First-principles data

Crystal & Space group & Functional & Theoretical band gap [eV] \\
\hline
orthorhombic Al$_4$Au$_3$SrBaAs & Pmm2 & HSE & 0.00 \\
tetragonal Al$_3$WCo$_2$ & P-4m2 & AM05 & 0.00 \\